Computed values

* amorphous In-Ga-Zn oxide (In:Ga:Zn = 2:3:1), O atom (bonded to 2 In and 1 Ga; 3.24 Å from the defect) at an O vacancy holding one H (charge +1; as H on metal; the missing O was bonded to 2 In and 1 Ga; nearest metals Ga at 1.7 Å, In at 2.1 Å, In at 3.3 Å, In at 3.5 Å and Ga at 3.6 Å): LAK on r²SCAN geometries (remark: such values missed their lab check; a learned potential made the glass) quadrupole coupling C_Q of ¹⁷O 3.94 MHz
* substitutional B at the Si site 3.3 Å below the Ni/Si-terminated NiSi(010) surface, axes b < a < c: BEEF-vdW on rescaled rev-vdW-DF2 geometries (remark: the same calculation in rev-vdW-DF2 missed its lab check on pure metals) substitution energy (B taken from gaseous BH3 minus 3/2 H2, Si returned to solid Si) 0.36 eV, segregation energy (from the like site 5.0 Å deep, negative if this site is favored) 0.04 eV
* monoclinic HfO2 (P21/c, No. 14), In-C pair (In_{Hf}–C_{O}), charge +3, at a 3-fold site of O, C1 symmetry, local vibrational mode: the 2nd highest of 3: DFT-r2SCAN (remark: its lab check passed, but had no case like this; the structure may be metastable in r2SCAN) isotope shift of the harmonic wavenumber (¹³C in place of ¹²C at the defect's C) -24.7 cm-1
* sapphire (Al2O3), missing Al atom, charge +1, spin 1, about C1 symmetry, nucleus: Al with 6 O at 1.81 to 2.00 Å, 1.93 Å from the atom with the most spin: DFT-HSE06 (remark: the state is in doubt; the isotropic part lacks core polarization) isotropic ²⁷Al hyperfine coupling a -10.8 MHz, axial ²⁷Al hyperfine coupling b (A∥ = a + 2b) 0.61 MHz
* the reaction AlH2(N(CH3)3)* → AlH2* + N(CH3)3* on W(110): rev-vdW-DF2 (remark: this method missed its lab check) activation barrier from the adsorbed reactant 1.14 eV
* amorphous phase of InGaZnO4 (270 K/ps quench), O atom (bonded to 1 In and 2 Zn; 3.51 Å from the defect) at interstitial H (charge -1; as H on metal; nearest metals Zn at 1.7 Å, Zn at 1.7 Å, Zn at 2.4 Å, Zn at 2.5 Å and Zn at 3.0 Å): DFT-r2SCAN (remark: not checked against measurements; a learned potential made the glass; usually not the lowest form at this charge; without the cell's charged background, about 0.2 eV higher per unit of positive charge; with the core hole its sign may differ) initial-state O 1s binding-energy shift (relative to its element's mean in the defect-free film) -0.91 eV, initial-state O 1s binding-energy shift (relative to the same atom without the defect) -0.45 eV
* uncovered (0001) face of cobalt, surface Co atom (bonded to 9 Co, and to Cl of the adsorbate; 0.1 Å above the adsorbate-free surface's top heavy atom) beside intact adsorbed SiMe3Cl, coverage 1.19 per nm²: PBEsol ΔSCF on r²SCAN+rVV10 geometries (remark: its lab check passed, but had no case like this; its calibration, in a metal, may not carry over; at best metastable, as a reacted form is lower; about the mean of a spin-split line) core-level Co 2p3/2 binding energy (from the Fermi level, calibrated to one measured line) 778.16 eV
* Si3Ge:P (space group P-4m2, 12.5% of Ge sites, [P] = 1.5×10²¹ cm⁻³), ordered alloy, periodic array of neutral dopants, at the undoped r2SCAN lattice, no spin-orbit coupling: DFT-r2SCAN (remark: the same calculation in HSE06 missed its lab check; the sampled k-points may miss some valleys) Fermi level above the valence band edge 1.070 eV, optical effective mass of the electrons 0.469 m_e, unscreened plasma energy 2.10 eV